Simulation summary

Hf2Cu2GeSiBiSb (I212121) was studied in hybrid DFT (HSE06), where its electronic density of states near the Fermi level (within about 0.4 eV) equals 0.192 states/eV per atom. Within hybrid DFT (HSE06), Hf2NbTi2C5 (R-3m) is found to have an electronic density of states near the Fermi level (within about 0.4 eV) of 0.164 states/eV per atom. Within DFT (r2SCAN), Ba$_{2}$Au$_{6}$Ge$_{3}$ (P31m, No. 157) is found to have an electronic density of states near the Fermi level (within about 0.4 eV) of 0.392 states/eV per atom. A neutral Hf vacancy (site 2 of 2) in Hf3TaFe4 (P4/mmm) (32-atom cell) was studied in DFT (r2SCAN), where its electronic density of states near the Fermi level (within about 0.4 eV) equals 0.650 states/eV per atom, its spin polarization P close to the Fermi level equals 6.36 %, its total magnetization of the cell equals 9.212 μB and its largest local magnetic moment (spin contribution) equals 2.064 μB.